Computed values

Compound & Space group & Functional & Remark & Result \\
\hline
rock-salt SnP & No. 225 & r2SCAN & - & lowest optical vibration at Γ 119 cm⁻¹; highest vibration at Γ, without the longitudinal shift 119 cm⁻¹ \\
orthorhombic ZnRh₂Co & No. 26 & r2SCAN & the magnetic order is undecided & largest atomic moment 2.33 μB; magnetisation 0.00 T; size of the spin polarisation at Fermi level 0.0 %; lead of parallel spins over the best other order 0.0 meV per magnetic atom \\
WI2F6 & C2/m & optB86b-vdW & - & volume 22.7 Å³ per atom \\
CaGa2P2 & P63/mmc & r2SCAN & - & net moment 0.00 μB per atom \\
orthorhombic Nd₂SbTe₃ & No. 49 & r2SCAN+rVV10 & - & energy of formation -1.46 eV per atom \\
orthorhombic TiSeCl & No. 59 & r2SCAN, from the optical spectrum & - & plasma energy of the free electrons 3.37 eV \\
trigonal Ti₂NaN₃ & No. 164 & PBEsol & - & net moment 0.00 μB per atom \\
D022 Al₃V & - & PBE & - & volume 14.8 Å³ per atom \\
hexagonal Pt₄NiLa & No. 187 & r2SCAN & - & calculated band gap 0.00 eV \\
monoclinic MgRb₂SiS₄ & No. 5 & r2SCAN & - & calculated band gap 3.74 eV \\
Ba2YTiO5(OH) & Cm & r2SCAN & - & electronic permittivity by r2SCAN 4.31 \\
cubic AlBeB & No. 216 & r2SCAN & - & width of the hyperbolic range of photon energy 0.00 eV; chroma C* 5; lightness L* 65; redness a* 0.00; yellowness b* -5; share of sunlight that a flat surface absorbs 67 % \\
rhombohedral InBi₂NaO₆ & No. 146 & r2SCAN & - & shear modulus 49 GPa; Young's modulus 127 GPa \\
hexagonal ZnCa₂Si₃ & No. 187 & r2SCAN & - & calculated band gap 0.00 eV \\
rhombohedral GeTe & - & r2SCAN+rVV10 with independent particles and G0W0's gap, where absorption reaches 1 per μm & by direct transitions alone, 0.27 eV above the indirect gap & photon energy at which absorption reaches 1 per μm 0.98 eV \\
hexagonal Al₃Zn₃Pt₄Ca₂ & No. 191 & r2SCAN+rVV10 & - & energy of formation -0.80 eV per atom \\
Na9NS3 & Pm-3m & r2SCAN & - & volume 20.0 Å³ per atom \\
orthorhombic AlLiF₄ & No. 36 & r2SCAN & - & volume 10.8 Å³ per atom \\
KSbBr2Cl2 & P2/c & r2SCAN+rVV10 & - & volume 31.5 Å³ per atom \\
hexagonal HgCsSb & No. 194 & PBEsol & - & density 6.43 g/cm³; states at Fermi level 0.04 per eV per atom \\
monoclinic TiZnRb₂O₄ & No. 4 & crystal optics for second-harmonic generation (r2SCAN's bands, shifted to HSE06's gap) & - & birefringence at 1064 nm 0.003 \\
trigonal LuBr₂ & No. 164 & r2SCAN+rVV10, from the optical spectrum & - & plasma energy of the free electrons 3.95 eV \\
beta-Ag₂Te & - & r2SCAN & - & width of the hyperbolic range of photon energy 0.00 eV; chroma C* 3; lightness L* 71; redness a* 0.00; yellowness b* -3; share of sunlight that a flat surface absorbs 59 % \\
orthorhombic InRh₄As₃ & No. 44 & r2SCAN & - & volume 16.4 Å³ per atom \\
rhombohedral Sn₂AsS & No. 166 & r2SCAN & - & net moment 0.00 μB per atom \\
Li3TiO3F & Pmn21 & HSE06 & - & calculated least direct gap 6.57 eV \\
orthorhombic AlInSiS₄ & No. 43 & r2SCAN with independent particles and HSE06's gap, at 589 nm & - & birefringence at 589 nm, if that lies below the direct gap 0.085; refractive index at 589 nm, if that lies below the direct gap 2.42 \\
rhombohedral Ga₂LiKCs₄F₁₂ & No. 166 & r2SCAN & without LO-TO splitting & top optical phonon 567 cm⁻¹ \\
orthorhombic AlAuZr & No. 62 & r2SCAN, from the Fermi surface & - & mean plasma frequency 3.17 eV \\
wurtzite GeSi & No. 186 & HSE06+D3 & - & energy of formation 0.03 eV per atom \\
half-Heusler ZnNiSb & - & r2SCAN & - & calculated band gap 0.00 eV \\
Ac4Ge3 & I-43d & r2SCAN & - & shear modulus 25 GPa; Young's modulus 64 GPa \\